{"compound": "CsAg2OCl", "space_group": "P4/mmm", "method": "GAM", "ΔHf [eV per atom]": -0.65}
{"compound": "Fe2TeS6", "space_group": "P42/mnm", "method": "rSCAN", "remark": "doubtful: it includes the strain energy of another functional's geometry", "ΔHf [eV per atom]": -0.06}
{"compound": "Ge1 Hf1 N8 Si4", "space_group": "Pm", "method": "WC", "remark": "doubtful: it includes the strain energy of another functional's geometry", "ΔHf [eV per atom]": -1.13}
{"compound": "W4S2Te3Se3", "space_group": "Pm", "method": "DFT (LDA)", "remark": "doubtful: it includes the strain energy of another functional's geometry", "ΔHf [eV per atom]": -0.43}
{"compound": "As1 B1 Ba1 S4", "space_group": "C2/m", "method": "DFT-r2SCAN", "ΔHf [eV per atom]": -1.03}
{"compound": "Au2 Ga4 Sc3", "space_group": "C2/m", "method": "SevenNet-0 (machine-learned potential)", "ΔHf [eV per atom]": -0.69}
{"compound": "Zr4MoCN4", "space_group": "Imm2", "method": "DFT-r2SCAN", "remark": "doubtful: it includes the strain energy of another functional's geometry", "ΔHf [eV per atom]": -1.52}
{"compound": "Ag2 Cd1 Ge1 Se1 Te3", "space_group": "Ama2", "method": "DFT-r2SCAN", "ΔHf [eV per atom]": -0.24}
{"compound": "C2H9N4O4Bi", "space_group": "Cc", "method": "rVV10", "ΔHf [eV per atom]": -0.63}
{"compound": "Al2 Co1 Mn1 Pt2 Ti2", "space_group": "P-4m2", "method": "DFT-r2SCAN", "remark": "doubtful: it includes the strain energy of another functional's geometry", "ΔHf [eV per atom]": -0.80}
{"compound": "Al5 Ni4 Ta1", "space_group": "P4/mmm", "method": "LAK", "remark": "doubtful: it includes the strain energy of another functional's geometry", "ΔHf [eV per atom]": -0.56}
{"compound": "Co2 Pd1 Ru1", "space_group": "P21/m", "method": "DFT-PBEsol", "ΔHf [eV per atom]": 0.17}